The recoil ejection of OH from the surface of hydroxylated MgO(111), with 13.1 bridging OH per nm² (kick along the outward normal to the group OH as a whole, which has 3 O-Mg bonds to the surface and whose O lies 0.96 Å below the highest atom, 0.91 nm² cell at 0 K) was studied in r2SCAN molecular dynamics (remark: not checked against measurements; the fragment may still share charge with the slab where its flight was stopped), where its estimated outward translational kinetic energy of emitted OH far from the surface, given a recoil of 6.9 eV equals 0.09 eV.